DFT results

Q: What does PBEsol give for tetragonal AsPt5Zr (space group P4/mmm)?
A: The N(E) within ~0.4 eV of E_F is 0.427 states/eV per atom.

Q: What does PET-OMAD-S (machine-learned potential) give for a (110) slab of tetragonal GaIr2W (space group P4/mmm) (8.0 Å thick)?
A: The specific surface energy is 2.64 J/m^2.

Q: What does r2SCAN give for the (100) surface of LaPtBN (space group P4/nmm) (5.7 Å film)?
A: The specific surface energy is 1.66 J/m^2.

Task: estimate the PBEsol result for a (110) slab of tetragonal BaS4Sr3 (space group P4/mmm) (9.1 Å thick).
Answer: specific surface energy 0.40 J/m^2

Task: estimate the MS2 result for wakefieldite (O4VY).
Answer: formation energy -3.16 eV atom⁻¹

Task: estimate the r2SCAN result for the (100) surface of La2GeS5 (space group Pbam) (7.7 Å film).
Answer: average nearest-neighbor distance ⟨d_NN⟩ 2.575 Å, film thickness (nucleus to nucleus) 6.453 Å and smallest interatomic separation 2.271 Å

Task: estimate the PBEsol result for tetragonal Ga2In3Se2Te3 (space group I4/mmm).
Answer: bulk modulus B 54 GPa

Q: What does MACE-MPA-0 (machine-learned potential) give for Bi_Hf (next to 3 N) in monoclinic CHf3N3Zr3 (space group Cm) (sublattice concentration 1/9)?
A: The ΔE_sub is 2.48 eV.

Q: What does HSE06 give for the (10-10) surface of Sc2Ni3Zn (space group P63/mmc) (4.3 Å film)?
A: The calculated energy band gap is 0.00 eV.

Q: What does SevenNet-l3i5 (machine-learned potential) give for CdSnZnO3 (space group P21/m)?
A: The cell volume per atom is 14.7 Å3/atom.

Task: estimate the PBEsol result for Mg_Zn in tetragonal Au2PtZn (space group P4mm) (sublattice concentration 1/8).
Answer: N(E) within ~0.4 eV of E_F 0.310 states/eV per atom

Task: estimate the PBEsol result for a (110) slab of tetragonal Co4Hf5Zn (space group P4/mmm) (8.9 Å thick).
Answer: net magnetization 0.06 μ_B/atom